With ωB97M-V//ωB97X-D3(BJ), we obtain for the fragmentation of an isolated BH(NH2) molecule into BH⁻ and NH2 upon electron attachment (remark: not checked against measurements) a thermochemical threshold at 0 K of 4.87 eV.
Calculations on the gas-phase dissociative ionization e⁻ + SiMe(OEt)3 → Si(OEt)3 + CH3⁺ + 2 e⁻ with PBE0-D3(BJ)//ωB97X-D3(BJ) (remark: not checked against measurements) yield a thermochemical threshold at 0 K of 13.98 eV.
Calculations on the gas-phase reaction e + BH(NH2)2 → NH2⁺ + BH(NH2) + 2e with r2SCAN-D4//ωB97X-D3(BJ) (remark: not checked against measurements) yield a thermochemical threshold at 0 K of 16.29 eV.
With PBE0-D3(BJ)//ωB97X-D3(BJ), we obtain for the gas-phase dissociative ionization e⁻ + WMe6 → WMe5⁺ + CH3 + 2 e⁻ (remark: not checked against measurements) a thermochemical threshold at 0 K of 7.89 eV.
Calculations on the gas-phase ion-pair formation e⁻ + ZnEt(NHMe) → Zn(NHMe)⁻ + C2H5⁺ + e⁻ with B2GP-PLYP-D3(BJ)//ωB97X-D3(BJ) (remark: not checked against measurements) yield a thermochemical threshold at 0 K of 9.80 eV.
With ωB97M-V//ωB97X-D3(BJ), we obtain for the SeCl⁺ + SH⁻ channel in the electron-impact ion-pair dissociation of gas-phase SeCl(SH) (remark: not checked against measurements) a thermochemical threshold at 0 K of 9.42 eV.
With B2GP-PLYP-D3(BJ)//ωB97X-D3(BJ), we obtain for the gas-phase ion-pair formation e⁻ + MgMe2 → MgMe⁺ + CH3⁻ + e⁻ (remark: not checked against measurements) a thermochemical threshold at 0 K of 9.28 eV.
Calculations on the gas-phase dissociative ionization e⁻ + SnH3(OSiMe3) → SnH3⁺ + OSiMe3 + 2 e⁻ with PBE0-D3(BJ)//ωB97X-D3(BJ) (remark: not checked against measurements) yield a thermochemical threshold at 0 K of 11.50 eV.
Calculations on the gas-phase dissociative ionization e⁻ + ZrCpBr3 → ZrCpBr2 + Br⁺ + 2 e⁻ with ωB97M-V//ωB97X-D3(BJ) (remark: not checked against measurements) yield a thermochemical threshold at 0 K of 15.63 eV.
With r2SCAN-D4//ωB97X-D3(BJ), we obtain for the gas-phase ion-pair formation e⁻ + SiH(OEt)3 → Si(OEt)3⁺ + H⁻ + e⁻ (remark: not checked against measurements) a thermochemical threshold at 0 K of 9.13 eV.
With r2SCAN-D4//ωB97X-D3(BJ), we obtain for the gas-phase dissociative ionization e⁻ + ZnEt(SH) → Zn(SH) + C2H5⁺ + 2 e⁻ (remark: not checked against measurements) a thermochemical threshold at 0 K of 10.93 eV.
With B2GP-PLYP-D3(BJ)//ωB97X-D3(BJ), we obtain for the gas-phase dissociative electron attachment e⁻ + GeMe2(CF3) → GeMe(CF3) + CH3⁻ (remark: not checked against measurements) a thermochemical threshold at 0 K of 2.09 eV.